DFT results

Formula	Space group	System	Functional	Remark	Result
HfWCr4	F-43m	Mn incorporated on the Cr sublattice (Mn_Cr), site fraction 1/16	DFT-PBEsol	-	ΔE_sub -0.1 eV
SrGeF6	R-3	neutral F vacancy (V_F), simulation box of 32 atoms	DFT-r2SCAN	-	M_tot per cell 1 μ_B; largest on-site spin moment 0.199 μ_B
Hf2RhAl3	R-3m	neutral Rh-on-Hf antisite (Rh_Hf), simulation box of 24 atoms	DFT-r2SCAN	-	average outward displacement of the defect's nearest neighbors -0.025 Å; largest displacement of a host atom 0.119 Å
In4Al3P2As5	P1	Si incorporated on the As sublattice (Si_As) (site 2 of 5), site fraction 1/10	r2SCAN+D3(BJ)-ATM	doubtful	ΔE_sub 1.9 eV
Nb5Sn (100) surface	Cmmm	4.6 Å thin film	DFT-PBEsol	-	near-Fermi-level density of states (DOS, window half-width ≈ 0.2 eV) 0.904 states/eV per atom
Cu3Si (0001) surface	P63/mmc	8.1 Å thin film	DFT-r2SCAN	-	near-Fermi-level density of states (DOS, window half-width ≈ 0.2 eV) 0.261 states/eV per atom
Rb2SiH5F	I4mm	-	revTPSS	-	harmonic average of the effective mass of holes over crystal directions 1.815 m_e
Hf5S3Se5Te2	P3m1	neutral native Se interstitial (Se_i), vs. pure elements, 45 atoms/cell	rVV10	-	E_form 1.6 eV